{"compound": "monoclinic RbCuTe3", "space_group": "C2/c", "method": "r2SCAN meta-GGA", "formation energy [eV per atom]": -0.44}
{"compound": "CaCu4As2", "space_group": "R-3m", "method": "r2SCAN meta-GGA", "lattice constant a [Å]": 4.120, "lattice constant c [Å]": 22.65}
{"compound": "TiRhCoZn", "space_group": "F-43m", "system": "(110) surface, 6.2 Å film", "method": "DFT (PBEsol)", "work function [eV]": 4.56}
{"compound": "CeH2P2O6", "system": "La_{Ce} in a sheet, 1 in 4", "method": "r2SCAN meta-GGA", "work function [eV]": 7.20}
{"compound": "LaRh2SbAs", "space_group": "P4/nmm", "system": "(100) surface, 6.6 Å film", "method": "DFT (PBEsol)", "density of states within about 0.2 eV of the Fermi level [states/eV per atom]": 0.842}
{"compound": "tetragonal CdSnZn2Te4(1 0 0)", "space_group": "I-4", "system": "16.3 Å film", "method": "HSE06 hybrid DFT", "computed smallest direct gap [eV]": 1.471}
{"compound": "orthorhombic Sc2SbS", "space_group": "Pnma", "method": "PET-MAD-S 1.6 (machine-learned potential)", "remark": "without LO-TO splitting", "highest zone-center phonon [cm⁻¹]": 335}
{"compound": "tetragonal Ir3Co4Pt(1 1 0)", "space_group": "P4mm", "system": "9.3 Å film", "method": "DFT (PBEsol)", "magnetic moment [μB per atom]": 0.80}
{"compound": "hexagonal BaO (baria)", "space_group": "P6_3/mmc", "system": "(10-10)-oriented surface, 15.6 Å film", "measured": "BaO (Fm-3m): ionisation energy 5 eV (photoemission threshold)", "method": "rVV10", "ionization energy [eV]": 3.04}
{"compound": "HfWS4", "space_group": "P21", "method": "HSEsol", "computed band gap [eV]": 0.00}
{"compound": "cubic Mo3Cr", "space_group": "Pm-3n", "system": "Co_{Cr}, 1 in 8", "method": "MACE-MPA-0 (machine-learned potential)", "substitution energy [eV]": -0.32}
{"compound": "rhombohedral LiInSe2 (lithium selenoindate)", "space_group": "R-3m", "system": "(10-10)-oriented surface, 11.2 Å film", "method": "HSE06 hybrid DFT", "remark": "doubtful: it includes the strain energy of another functional's geometry", "surface energy [J/m²]": 0.82}
{"compound": "IrO2 (iridium(IV) oxide)", "system": "(100)-oriented slab, about 9 Å thick, with S for the outermost O", "method": "DFT (PBEsol)", "mean distance to the nearest neighbour [Å]": 1.997, "height between the outermost atoms [Å]": 9.505, "distance from a replaced site to the nearest atom of the rest of the film [Å]": 2.163}
{"compound": "Li2ZnSnSe4", "space_group": "Pc", "measured": "band gap 2.0 eV (monoclinic)", "method": "r2SCAN meta-GGA", "computed widest gap near the Fermi level [eV]": 2.067, "computed gap between filled and empty levels [eV]": 2.067}
{"compound": "SrWO4", "system": "(010) film, about 12 Å thick (on the ordered crystal's own axes), with Se for the outermost O", "method": "WC", "ionization energy [eV]": 5.71}
{"compound": "tetragonal CaRuCoAs2(1 0 0)", "space_group": "I-4m2", "system": "7.9 Å film", "method": "DFT (PBEsol)", "work function [eV]": 4.26}
{"compound": "orthorhombic YNi5B2", "space_group": "Immm", "system": "V_{Y}⁰, 32-atom cell, from the pure elements", "method": "HSE06 hybrid DFT", "remark": "doubtful: it includes the strain energy of another functional's geometry", "formation energy [eV]": 4.79}
{"compound": "orthorhombic Zr3NbN3(0 0 1)", "space_group": "Cmcm", "system": "6.9 Å film", "method": "DFT (PBEsol)", "density of states within about 0.2 eV of the Fermi level [states/eV per atom]": 0.577}
{"compound": "tetragonal VCu2(1 1 0)", "space_group": "I4/mmm", "system": "8.8 Å film", "method": "AM05", "density of states within about 0.2 eV of the Fermi level [states/eV per atom]": 0.918}
{"compound": "PdCu4Zn5", "space_group": "P4/mmm", "system": "(110) surface, 8.3 Å film", "method": "SOGGA", "remark": "doubtful: it includes the strain energy of another functional's geometry", "surface energy [J/m²]": 1.54}
{"compound": "tetragonal BaCaPt(0 0 1)", "space_group": "P4/nmm", "system": "16.1 Å film", "method": "BEEF-vdW", "remark": "doubtful: it includes the strain energy of another functional's geometry", "surface energy [J/m²]": 0.29}
{"compound": "rock-salt stannous selenide", "system": "Mo_{Sn}, 1 in 16", "method": "DFT-LDA", "remark": "doubtful", "substitution energy [eV]": 2.37}
{"compound": "orthorhombic MgCd2S3(1 0 0)", "space_group": "Cmc2_1", "system": "18.4 Å film", "method": "r2SCAN+D3(BJ)", "ionization energy [eV]": 6.62}
{"compound": "monoclinic Y3Cu4Zn2(1 1 0)", "space_group": "C2/m", "system": "7.8 Å film", "method": "HSE06 hybrid DFT", "computed band gap [eV]": 0.00}
{"compound": "monoclinic YGa4ScN6", "space_group": "C2/m", "method": "r2SCAN meta-GGA", "remark": "doubtful: the cell and its end members may not have kept one structure", "energy of mixing from Y5ScN6 and Ga5ScN6 in the C2/m structure [meV/atom]": 70.48}
{"compound": "tetragonal LaTa2SiGeC", "space_group": "P4mm", "method": "r2SCAN-L", "remark": "doubtful: it includes the strain energy of another functional's geometry", "energy of mixing from LaTa2Si2C and LaTa2Ge2C in the P4/mmm structure [meV/atom]": -3.294}
{"compound": "MgTiTa", "space_group": "P4/nmm", "system": "(110) surface, 9.2 Å film", "method": "r2SCAN meta-GGA", "density of states within about 0.2 eV of the Fermi level [states/eV per atom]": 1.038}
{"compound": "trigonal MgPb2S3(10-10)", "space_group": "P-3m1", "system": "13.8 Å film", "method": "DFT (PBEsol)", "electron affinity [eV]": 4.00}
{"compound": "orthorhombic PdF4 (palladium(IV) fluoride)", "space_group": "Cmce", "system": "isolated sheet, 1 layer", "method": "rVV10", "density of states within about 0.2 eV of the Fermi level [states/eV per atom]": 0.767}
{"compound": "cubic Ir3In7", "space_group": "Im-3m", "system": "Ir_{In}⁰ (7-fold site), 40-atom cell", "method": "r2SCAN+rVV10", "remark": "doubtful: the moment doesn't fit the electron count, so bands are partly filled on this k-mesh", "net spin moment of the cell [μB]": 1.25, "largest spin moment on one atom [μB]": 0.501}
{"compound": "tetragonal In2GaAlSb4", "space_group": "P-4m2", "system": "Tl_{In} (site 2 of 3), 1 in 8", "method": "HSEsol", "computed widest gap near the Fermi level [eV]": 0.714, "computed gap between filled and empty levels [eV]": 0.714}
{"compound": "hexagonal NbV2(10-10)", "space_group": "P6_3/mmc", "system": "8.7 Å film", "method": "r2SCAN meta-GGA", "density of states within about 0.2 eV of the Fermi level [states/eV per atom]": 1.128}